Calculated properties

| formula | symmetry | theory | theoretical smallest valence-to-conduction band separation at the same k-point [eV] |
|---|---|---|---|
| Mn<sub>2</sub>FeWO<sub>6</sub> | P1 | r2SCAN+U | 1.80 |
| IrSbS | Pca2<sub>1</sub> | hybrid DFT (HSE06) | 2.22 |